Simulation summary

When Al2SnO5 in Cmcm (+1.6% biaxial strain in the (001) plane, other dimensions held) is calculated with DFT (PBEsol) (remark: doubtful), the hole effective mass mh* harmonically averaged over directions is 1.459 m₀.
We ran DFT (PBEsol) on TiCuAl2 in Imm2 (+3% uniaxial strain along [010]) and found that its mean atomic volume is 14.9 A^3/atom.